DFT-r2SCAN gives Li₂HgSnSeTe₃ [Cm, #8] (under uniaxial strain of +2.4% in the [010] direction, other dimensions fixed) (remark: without LO-TO splitting) a top zone-centre optical mode of 332 cm⁻¹.
rigid-ion Morse (force field) gives ordered Mg₀.₇₅Zn₀.₂₅O [P4/mmm, #123] a volume per atom of 9.4 Å³/atom.
DFT-PBEsol predicts that BaZnGa [P6₃/mmc, #194] has a C33 of 56.79 GPa, a C44 of 13.56 GPa, a Drude plasma energy ħω_p averaged over directions of 4.451 eV, a ħω_p,ab of 5.120 eV, a Drude plasma energy ħω_p along the c axis of 2.647 eV and a (ρλ)_avg over directions of 13.66 10⁻¹⁶ Ω m².
DFT-r2SCAN predicts that V₄ZnAlC₂ [P6̄m2, #187] (in the unit cell of V₄AuAlC₂) has an average nearest-neighbor distance of 2.196 angstrom and an average nearest-neighbor distance at the 12-coordinate Zn site of 2.839 angstrom.
DFT-r2SCAN gives MgScPt [Cmcm] (-1.5% biaxial strain in the (001) plane) a volume per atom of 18.4 Å³/atom.
PET-OMAD-S (machine-learned potential) gives PdCuZn₂ [P4/mmm, #123] (remark: doubtful: it relaxed to a cell whose proportions differ from the given one's by over 8%) a lowest zone-centre optic mode frequency (negative when imaginary) of 128.5 cm⁻¹.
DFT-HSE06 gives Cs₃KRb₂Au₃Br₃ [Cm, #8] (in the unit cell of Cs₃KRb₂Au₃Cl₃) a computed minimum direct band gap of 3.418 eV.
r2SCAN+rVV10 predicts that CoNi₃S₄ [P4̄3m, #215] has an E_f of -0.47 eV/atom.
MS-B86bl predicts that wurtzite GaP [P6₃mc, #186] has an E_f of -0.40 eV/atom. Experimentally, GaP (cubic, F-43m) has a formation enthalpy of -102 kJ/mol.
MS1 gives Sc₃Pt₂Zn [P4/mmm, #123] an E_f of -1.03 eV/atom.
AM05 gives FeSb₂ [I4/mcm, #140] a magnetic moment per atom of 0.60 μB/atom.
revTPSS gives ordered Cd₀.₂₅Zn₀.₇₅O [P4̄m2, #115] a volume per atom of 13.0 Å³/atom.
DFT-HSE06 predicts that ordered TaSi₀.₅Ge₀.₅ [Cmmm, #65] has a computed band-gap energy of 0.00 eV.
DFT-PBEsol predicts that Ni₃ZnAl₂ [P4/mmm, #123] has a lowest zone-centre optic mode frequency (negative when imaginary) of 141.1 cm⁻¹, a basal-plane resistivity due to electron-phonon scattering at room temperature of 6.964 μΩ-cm, a phonon resistivity ρ_ph parallel to c at room temperature of 7.419 μΩ-cm, an e-ph coupling constant of 0.268 and a 300 K electron mean free path of 13.94 nm.
DFT-r2SCAN gives CsRbMg₂P₂ [P4mm, #99] a directionally averaged hole effective mass (harmonic mean) of 0.804 m₀.
PET-MAD-S 1.6 (machine-learned potential) predicts that TaTiSi₄ [Cm, #8] has an E_f of -0.08 eV/atom.
DFT-r2SCAN gives VWCN [Pmn2₁, #31] a volume per atom of 9.5 Å³/atom.
DFT-r2SCAN predicts that BeMn₃Te₄ [Cm, #8] has a maximum site-projected spin moment of 4.442 μ_B.
DFT-r2SCAN gives Li2InGaSe4 [I-4] (at 1.5 GPa) a ΔV/V of -3.695 %.
rev-vdW-DF2 predicts that Tl₂GeClBr₃ [Immm, #71] has a computed minimum direct band gap of 1.234 eV.
AM05 gives ordered KBr₀.₅I₀.₅ [R3̄m, #166] a computed minimum direct band gap of 3.839 eV.
MACE-MPA-0 (machine-learned potential) gives LaAu₂Sn₂ [I4/mmm, #139] (in the unit cell of LaAu₂Ge₂) (remark: without LO-TO splitting) a top zone-centre optical mode of 266 cm⁻¹.
DFT-r2SCAN gives CdPdAu₆ [I4/mmm, #139] (at 6 GPa) a unit-cell parameter a of 4.031 angstrom, a length of lattice vector c of 16.50 angstrom, a mass per unit volume of 17.35 g cm⁻³, an average nearest-neighbor distance of 2.851 angstrom, a minimum first-shell distance around Cd of 2.851 angstrom and a longest center-to-vertex distance in the Cd coordination polyhedron of 2.864 angstrom.
DFT-r2SCAN predicts that La4Se3SCl4 [Pm] (-1.2% biaxial strain in the (001) plane) (remark: without LO-TO splitting) has a top zone-centre optical mode of 247 cm⁻¹.